{"formula": "cubic NbO", "sg": "Pm-3m", "xc": "DFT-r2SCAN", "width of the hyperbolic range of photon energy [eV]": 0.00, "chroma C*": 11, "lightness L*": 81, "redness a*": -8, "yellowness b*": 7, "least plasma energy over polarisations [eV]": 5.38}
{"formula": "orthorhombic Na24BeTe7F12", "sg": "Amm2", "xc": "r2SCAN, quasi-harmonic to first order", "mean linear thermal expansion at 300 K by r2SCAN [10⁻⁶/K]": 33.0, "mean Grüneisen parameter at 300 K by r2SCAN": 1.63, "thermal pressure coefficient at 300 K by r2SCAN [MPa/K]": 3.28}